EAM (force field) gives TiTaWAl [F$\bar{4}$3m] a Hill-averaged shear modulus G$_H$ of 46.02 GPa, an E$_{Hill}$ of 125.6 GPa, a C11 of 186.5 GPa, a C12 of 137.9 GPa, a C44 of 70.49 GPa and a Poisson's ratio ν$_H$ in the Hill approximation of 0.364.

r²SCAN gives V3Rh2Pt [P4/mmm] a volume of 13.6 Å³/atom.

PET-OMAD-S (machine-learned potential) gives Hf3TaCN3 [Pm-3m] a Hill-averaged shear modulus G$_H$ of 150.1 GPa, an E$_{Hill}$ of 379.2 GPa, a C11 of 580.3 GPa, a C12 of 109.5 GPa, a C44 of 110.2 GPa and a Poisson's ratio ν$_H$ in the Hill approximation of 0.263.

GGA-PBEsol predicts that BaSrAg$_2$Zn$_2$ [P$\bar{3}$m1] (remark: without LO-TO splitting) has a highest Γ-point phonon frequency of 152 cm-1.

GGA-PBEsol predicts that CuAuAl$_2$S$_4$ [I$\bar{4}$] has a volume of 19.2 Å³/atom.

r²SCAN+rVV10 predicts that CoAlGe [P4/nmm] (+2% equibiaxial strain in (110)) has a volume of 14.3 Å³/atom.

When MgSnO3 (phase not stated) is measured, the optical gap is 3.38 eV (film, direct allowed, spray-deposited from 1:1 Mg:Sn solution, annealed at 500 C, Tauc plot). HSE06 predicts that MgSnO$_3$ [R$\bar{3}$c] has a calculated E$_{gap}$ of 3.86 eV.

r²SCAN predicts that ZnCd$_5$Se$_2$Te$_4$ [P3m1] has a lowest zone-center optical phonon frequency (negative if imaginary) of 19.81 cm-1, a directionally averaged lattice thermal conductivity κ$_L$ at room temperature of 3.834 W/(m K), a basal-plane (⊥ c) lattice thermal conductivity at room temperature of 4.193 W/(m K) and an isotopically pure lattice thermal conductivity κ$_{pure}$ at room temperature, averaged over x, y and z of 3.889 W/(m K).